Simulation summary

formula	symmetry	case	theory	remark	result
cubic Al1 Ca1 Ir1 Ti1	No. 216	-	DFT (LDA)	without LO-TO splitting	highest zone-center phonon 329 cm⁻¹
Hg4Sn4S2Te5Se	P2/m	-	PET-OMat-S (machine-learned potential)	without LO-TO splitting	highest zone-center phonon 158 cm⁻¹
tetragonal Al4 Fe3	No. 139	-	AM05	-	density of states within about 0.2 eV of the Fermi level 0.467 states/eV per atom; spin polarisation near the Fermi level 26.31 %; largest spin moment on one atom 1.977 μB
CdHfO3	R-3	on the lattice of CaHfO3	DFT (r2SCAN)	-	elastic constant C33 181.0 GPa; elastic constant C44 31.14 GPa; Poisson's ratio (Hill average) 0.351; longitudinal speed of sound in a polycrystal 4.956 km/s; transverse speed of sound in a polycrystal 2.373 km/s; elastic Debye temperature 334.0 K
cubic Au1 In1 Sb1	No. 216	-	SevenNet-0 (machine-learned potential)	-	bulk modulus 49 GPa
tetragonal Al5 Rh1 Zr1	No. 123	biaxial ε_∥ = -1.6%, (100) plane	SCAN	-	density of states within about 0.2 eV of the Fermi level 0.307 states/eV per atom
trigonal N2 Se1 Ti2	No. 164	-	DFT (PBEsol)	-	volume 12.6 Å³ per atom
monoclinic N2 O2 Te3	No. 15	-	rev-vdW-DF2	-	density 5.968 g/cm³; mean distance to the nearest neighbour 1.986 Å; lattice constant a 19.39 Å; lattice constant b 3.841 Å; lattice constant c 6.646 Å; β of the conventional cell 95.41 °